According to scalar-relativistic ωB97M-V, a pair of neutral Ga and Xe atoms in vacuum (lowest electronic state found, relative to the separate atoms) (remark: not checked against measurements) has an interaction energy (0.7 Å apart) of 803.3 eV, an interaction energy (0.8 Å apart) of 489.6 eV, an interaction energy (0.9 Å apart) of 301.1 eV, an interaction energy (1 Å apart) of 190.4 eV, an interaction energy (1.1 Å apart) of 124.7 eV and an interaction energy (1.2 Å apart) of 84.21 eV.
At the ωB97M-V//r²SCAN+rVV10 level, the reaction [C5H7O2]* + Hf(OtBu)4 → OtBu* + [C5H7O2]Hf(OtBu)3* (Hf(OtBu)4 = tetrakis(tert-butoxo)hafnium) at a full inhibitor layer of acetylacetone (enol) (bound by Hacac + OH* → C5H7O2* + H2O; 3.3 per nm²), less one molecule per cell, on amorphous HfO2 film surface with an areal OH density of 6.7/nm² (1.19 nm² cell) (remark: not checked against measurements; an unconfirmed saddle; crowded by its periodic images; one patch of a glass that a learned potential made) shows an activation barrier (from the adsorbed state) of 1.86 eV.